Simulation summary

| compound | space group | theory | optical reflectivity R at 450 nm [%] | optical reflectivity R at 550 nm [%] | optical reflectivity R at 633 nm [%] | optical reflectivity R at 650 nm [%] |
|---|---|---|---|---|---|---|
| Y₂NiGa | P2₁/m | r²SCAN | 49 | 51 | 54 | 55 |
| CeAl₂Ge₂ | P3̄m1 | r²SCAN | 47 | 45 | 44 | 43 |
| LaY₃Ga₄ | P4/mmm | r²SCAN | 65 | 63 | 62 | 62 |
| ScCo₂Si₂ | I4/mmm | r²SCAN | 42 | 42 | 52 | 53 |
| PdAg₂ | C2/m | r²SCAN | 55 | 60 | 61 | 61 |
| PtCu₂Zn₄ | I4/mmm | r²SCAN | 50 | 66 | 69 | 69 |
| CaMgAgZn | F4̄3m | r²SCAN | 65 | 84 | 86 | 86 |
| monoclinic Cu₂SnS₃ | - | r²SCAN | 27 | 24 | 28 | 28 |
| ScCu₂AgGa₂ | P3̄m1 | r²SCAN | 49 | 55 | 62 | 65 |
| EuNiH3 | Pm-3m | r²SCAN | 30 | 27 | 24 | 24 |
| Sr₂AgAuSb₂ | P6̄m2 | r²SCAN+rVV10 | 51 | 54 | 48 | 46 |
| Y₃Zn₃Si₂ | Cmcm | r²SCAN | 41 | 49 | 52 | 51 |
| Y₂Ni₃CuP₄ | P4̄m2 | r²SCAN | 50 | 49 | 47 | 46 |
| YRh2Ga5 | Immm | r²SCAN | 54 | 54 | 55 | 56 |
| Ba₂BiSb₂ | P4/mbm | r²SCAN+rVV10 | 40 | 44 | 46 | 46 |
| La₂Pd₄Pt₂Ge | I4/mmm | r²SCAN | 46 | 46 | 50 | 51 |